* PtPd2NiSi2Ge2 [Pm]: PET-OMat-S (machine-learned potential) volume 15.2 Å^3/atom
* CV2 [P-3m1], (11-20) face, 7.2 Å thick layer: LDA net magnetic moment μ 0.14 μ_B/atom
* SiC [P63/mmc], (10-10) surface, 12.4 Å film: WC (remark: doubtful: it includes the strain energy of another functional's geometry) surface formation energy 3.25 J/m²; vs expt.: SiC (hexagonal, P63mc): mean surface energy = 3 J/m²
* AgInSn [P3m1], (11-20) surface, 6.7 Å film: LDA theoretical VBM–CBM gap 0.00 eV
* Al2PAs [Cm], Cd-on-Al substitution (next to 1 As and 3 P), -3.6% (11-20) biaxial strain ({110} of the parent cubic lattice), 1 out of 18 replaced: r2SCAN (remark: doubtful: it includes the strain energy of another functional's geometry) substitution energy E_sub 2.08 eV
* AuSbTe2 [R3m], (11-20) face, 4.1 Å thick layer: RPBE conduction band minimum below the vacuum level 3.76 eV
* pyrite-type HAlO2, (0 0 1) face, 11.9 Å thick layer: PBE theoretical direct gap E_g,dir 4.332 eV
* TaNb5As3P3 [Cm]: MACE-MPA-0 (machine-learned potential) K_0 199 GPa